DFT results

According to r2SCAN+rVV10, Cu adatom at a close-packed Ir(100) step (remark: this method missed its lab check on barriers) has an energy barrier for adatom hops across the upper terrace of 0.724 eV, an activation energy for adatom hopping along the foot of the step of 0.613 eV, a downhill hopping barrier across the step, from the upper edge of 0.964 eV and an additional step-edge barrier for hopping down, taken as descent saddle energy minus terrace saddle energy of 0.245 eV. At the RPBE level, Al adatom at a close-packed Cu(100) step (remark: the same calculation in r2SCAN+rVV10 missed its lab check on barriers) shows an energy barrier for adatom hops across the upper terrace of 0.492 eV, an activation energy for adatom hopping along the foot of the step of 0.314 eV, a downhill hopping barrier across the step, from the upper edge of 0.669 eV, an additional step-edge barrier for hopping down, taken as descent saddle energy minus terrace saddle energy of 0.231 eV, a push-out barrier for step descent, from the upper edge of 0.293 eV and an Ehrlich–Schwoebel barrier for exchange (step-descent saddle energy minus terrace saddle energy) of -0.145 eV. At the r2SCAN+rVV10 level, a single Rh adatom at a B step (with a triangular microfacet) of Ru(0001) (remark: this method missed its lab check on barriers; the program warned about an electronic state; the slab's magnetism may be an artefact) shows an energy barrier for adatom hops across the upper terrace of 0.482 eV, a downhill hopping barrier across the step, from the upper edge of 0.490 eV, an additional step-edge barrier for hopping down, taken as descent saddle energy minus terrace saddle energy of 0.207 eV, a push-out barrier for step descent, from the upper edge of 0.648 eV and an Ehrlich–Schwoebel barrier for exchange (step-descent saddle energy minus terrace saddle energy) of 0.364 eV. According to RPBE, a single W adatom at a B step (with a triangular microfacet) of Rh(111) (remark: the same calculation in r2SCAN+rVV10 missed its lab check on barriers; the adatom is metastable, as it's lower once it enters or rearranges the surface) has an energy barrier for adatom hops across the upper terrace of 0.413 eV, an activation energy for adatom hopping along the foot of the step of 0.431 eV, a downhill hopping barrier across the step, from the upper edge of 0.910 eV, an additional step-edge barrier for hopping down, taken as descent saddle energy minus terrace saddle energy of 0.890 eV, a push-out barrier for step descent, from the upper edge of 0.081 eV and an Ehrlich–Schwoebel barrier for exchange (step-descent saddle energy minus terrace saddle energy) of 0.061 eV. According to RPBE, a single Ag adatom at a close-packed step of Mo(110) (remark: the same calculation in r2SCAN+rVV10 missed its lab check on barriers) has an energy barrier for adatom hops across the upper terrace of 0.126 eV, an activation energy for adatom hopping along the foot of the step of 0.170 eV, a downhill hopping barrier across the step, from the upper edge of 0.312 eV and an additional step-edge barrier for hopping down, taken as descent saddle energy minus terrace saddle energy of 0.236 eV. According to DFT-PBEsol, a single Al adatom at a close-packed step of Al(100) (remark: the same calculation in r2SCAN+rVV10 missed its lab check on barriers) has an energy barrier for adatom hops across the upper terrace of 0.576 eV, an activation energy for adatom hopping along the foot of the step of 0.275 eV, a downhill hopping barrier across the step, from the upper edge of 0.781 eV, an additional step-edge barrier for hopping down, taken as descent saddle energy minus terrace saddle energy of 0.216 eV, a push-out barrier for step descent, from the upper edge of 0.325 eV and an Ehrlich–Schwoebel barrier for exchange (step-descent saddle energy minus terrace saddle energy) of -0.240 eV.